| formula | symmetry | case | method | remark | calculated bandgap energy [eV] | experiment |
|---|---|---|---|---|---|---|
| C$_{14}$H$_{4}$S$_{12}$ | P$\bar{1}$ | - | mBEEF | - | 1.52 | - |
| PbGe9 | I-4m2 | +0.5% biaxial strain in the (100) plane | optPBE-vdW | - | 0.00 | - |
| CdO$_{6}$Si$_{2}$Sn | R$\bar{3}$ | - | r2SCANh | - | 2.25 | - |
| Ta2Co | I4/mcm | +3% uniaxial strain along [110] | HSE06 | - | 0.00 | unstrained Ta2Co (C16, I4/mcm): band gap 0 eV (a metal, no gap) |
| In$_{2}$MgS$_{4}$ | P6$_{3}$mc | uniaxially strained by +1% along [1$\bar{1}$00], zero transverse strain | rev-vdW-DF2 | - | 0.42 | - |
| BaMnO$_{4}$Pb | I4mm | - | ωB97X | - | 5.52 | - |
| ZnAl2O4 | P-42m | - | PBEsol+SOC | - | 3.03 | - |
| CoPd$_{2}$ | Immm | - | WC | - | 0.00 | - |
| D03 AlFe$_{3}$ | - | uniaxial strain ∥ [111]: -2.4% | r²SCAN | - | 0.00 | unstrained AlFe3 (Fm-3m): band gap 0 eV (metallic, no gap) |
| Cd$_{2}$Hg$_{2}$MgTe$_{5}$ | I$\bar{4}$m2 | uniaxial strain ∥ [001]: +2% | r2SCANh | - | 1.02 | - |
| C$_{24}$H$_{16}$S$_{2}$ | P2$_{1}$/c | external pressure of 1.5 GPa | DD-r2SCANH | - | 3.00 | - |
| Ag$_{5}$F$_{2}$O$_{4}$P | Amm2 | uniaxial strain ∥ [100]: -3% | PBEsol | - | 0.00 | - |
| half-Heusler YNiBi | F-43m | +2% biaxial strain in the (001) plane, other dimensions held | GW (G0W0 from PBE) | - | 0.41 | - |
| Au$_{3}$Ni$_{3}$Sn$_{2}$ | Pm | biaxially strained by +1.6% in the (001) plane, cell otherwise fixed | vdW-DF-cx | - | 0.00 | - |
| Li7Cu | Cmmm | - | OFR2 | - | 0.00 | - |
| AmBi | R$\bar{3}$m | - | SCAN+rVV10 | - | 0.00 | - |
| Al$_{2}$Ga$_{2}$N$_{5}$Sc | C2 | - | PBEsol | doubtful: it relaxed to a cell whose proportions differ from the given one's by over 8% | 2.97 | - |
| rhombohedral Bi | - | biaxially strained by +2% in the (10$\bar{1}$0) plane, cell otherwise fixed | HSE06 | - | 0.00 | unstrained Bi (R-3m): smallest direct gap 0.01 eV (0 K, L-point gap of a semimetal, indirect band overlap) |
| Al$_{3}$Cu$_{3}$Ru$_{4}$ | Cm | (001) biaxial strain, ε = -0.8% | r²SCAN | - | 0.00 | - |
| BiMoN$_{3}$ | Ama2 | uniaxial strain ∥ [100]: -2% | PBEsol+DMFT | - | 0.93 | - |
| C$_{6}$H$_{14}$N$_{4}$O$_{4}$S$_{2}$ | P$\bar{1}$ | external pressure of 1 GPa | GW (G0W0 from HSE06) | - | 5.93 | - |
| orthorhombic CrO$_{3}$Y | - | uniaxially strained by +1.6% along [100], zero transverse strain | vdW-DF | not the ground state | 1.20 | - |
| Ge$_{5}$Nb$_{2}$SiW | C2 | - | HSE06 | - | 0.00 | - |
| HgMg$_{2}$S$_{4}$Zn | R3m | R3m configuration, 20% heteroatomic pairs | HSE06 | - | 2.12 | - |
| Ti2MoCo6Ni3 | R3m | - | LDA | - | 0.00 | - |
| AlC$_{2}$RuZr$_{4}$ | P$\bar{6}$m2 | external pressure of 4 GPa | r²SCAN | - | 0.00 | - |
| K2PdHg2Cl8 | C2/m | +3% biaxial strain in the (100) plane, other dimensions held | HSE06 | - | 3.53 | - |
| W5RuNi2 | P-4m2 | - | LDA | - | 0.00 | - |
| Zr4Co4AlGa | C2/m | - | r²SCAN | - | 0.00 | - |
| GeLi$_{8}$O$_{8}$Sn | Amm2 | +1.5% [010]/[001] shear strain | evGW@r2SCAN | - | 6.80 | - |
| CaSb2O4 | I4/mmm | on the lattice of CaIn2O4 | HSE06 | - | 2.32 | - |
| Al$_{5}$CoTi$_{2}$ | P4/mmm | - | LDA | - | 0.00 | - |